Simulation summary

When V_{Ru}⁰ in Fe1 Nb1 Ru2 (Fm3̄m) (32-atom cell, chemical potentials of the pure elements) is calculated with LDA (remark: doubtful: it includes the strain energy of another functional's geometry), the defect formation energy is 2.19 eV. When the (0001) surface of Ni3Sn-type La3Al (P63/mmc) (10.7 Å film) is calculated with WC (remark: doubtful: it includes the strain energy of another functional's geometry), the surface energy is 1.01 J/m². When Ba_{Sr} in Au1 Si1 Sr1 (P3̄m1) (1/18 substitution) is calculated with r2SCAN, the substitution energy is 0.23 eV. We ran r2SCAN+SOC on the (110) face of Ba1 Cu1 Sn1 (C2/m) (thickness t = 8.3 Å) and found that its density of states within about 0.2 eV of the Fermi level is 0.683 states/eV per atom. We ran SevenNet-0 (machine-learned potential) on Fe4 Ga1 Ge1 Mn2 (Amm2) and found that its energy of formation is -0.12 eV per atom. We ran MS2 on V_{Ca}⁰ in Al1 Ca1 Si1 Zn2 (I4̄m2) (25-atom cell, chemical potentials of the pure elements) (remark: doubtful: it includes the strain energy of another functional's geometry) and found that its defect formation energy is 2.93 eV. We ran AM05 on Zn substituting for Mn (10-fold site) in MnRhBi3 (C2/m) (1 in 6) and found that its density of states within about 0.4 eV of the Fermi level is 0.527 states/eV per atom, its spin polarisation near the Fermi level is -7.08 %, its net spin moment of the cell is 19.73 μB and its largest spin moment on one atom is 4.060 μB. When the (101) face of tetragonal TlS (I4/mcm) (thickness t = 5.1 Å) is calculated with LDA (remark: doubtful: it includes the strain energy of another functional's geometry), the surface energy is 0.32 J/m².